formula	space group	case	functional	remark	result
aluminium nitride	-	neutral point defect Al_i, 36-atom simulation cell, +1% equibiaxial strain parallel to (0001)	AM05	doubtful	net spin moment of the cell 0.169 μB; largest spin moment on one atom 0.014 μB
khatyrkite (Al2Cu)	-	neutral point defect H_i, periodic cell with 24 atoms	DFT-PBE	-	largest shift of a host atom 0.292 Å
Ti3Co4Al5	Pm	-	optB88-vdW	-	density of states within about 0.4 eV of the Fermi level 0.756 states/eV per atom
chalcopyrite MgSiAs2	I-42d	neutral Si interstitial, 32-atom cell, from the pure elements	SCAN	doubtful: it includes the strain energy of another functional's geometry	formation energy 3.16 eV
ordered Ge0.5Si0.5O2	C2221, orthorhombic	-	DFT-PBE	-	formation energy -2.20 eV/atom
ordered Sc0.75In0.25N	R-3m, rhombohedral	(11-20) slab, 4.8 Å slab	DFT-PBEsol	-	mean distance to the nearest neighbour 2.168 Å; distance between the film's outermost nuclei 3.319 Å; shortest distance between two atoms 2.058 Å
ordered In0.5Al0.5As	P1, triclinic	-	DFT-r2SCAN	-	calculated widest gap near the Fermi level 1.132 eV; calculated gap between filled and empty levels 1.132 eV
ordered Ge0.25Si0.75O2	C2/m, monoclinic	point defect F_O (site 1 of 3), 1 in every 24 substituted	DFT-PBEsol	doubtful	substitution energy 2.73 eV
MgCdS2	P3m1	(11-20) surface, 12.2 Å film	DFT-r2SCAN	-	mean distance to the nearest neighbour 2.438 Å; distance between the film's outermost nuclei 10.70 Å; shortest distance between two atoms 2.369 Å
Ni3Sn2Sb2	C2/m, monoclinic	(001) slab, 5.1 Å slab	DFT-PBEsol	-	surface energy 0.81 J/m2
ordered Ta0.5Nb0.5P	Pmm2, orthorhombic	(010) slab, 14.9 Å slab	DFT-PBEsol	-	surface energy 3.00 J/m2
WSTe	P-3m1	sheet, 5 layers	PBE+D3(BJ)	doubtful	ionization energy 4.97 eV